Compound & Symmetry & System & Functional & Remark & Result \\
\hline
TiSn3O8 & Immm & +1% biaxial strain in the (001) plane & GGA-PBEsol & - & directional harmonic mean hole mass ⟨1/mh*⟩⁻¹ 1.562 m0; E_strain 3.469 meV atom⁻¹; average in-plane stress (tensile positive) 5.015 GPa \\
NaSnPO5 & C2/c & - & GGA-PBEsol & doubtful & directional harmonic mean hole mass ⟨1/mh*⟩⁻¹ 3.319 m0 \\
BaSiO3 & P212121 & at 6 GPa & GGA-PBEsol & - & directional harmonic mean hole mass ⟨1/mh*⟩⁻¹ 4.789 m0 \\
wurtzite aluminum arsenide & - & -2% uniaxial deformation along [0001] & rVV10 & - & directional harmonic mean hole mass ⟨1/mh*⟩⁻¹ 0.239 m0; E_strain 3.994 meV atom⁻¹; uniaxial tensile stress (negative in compression) -2.662 GPa \\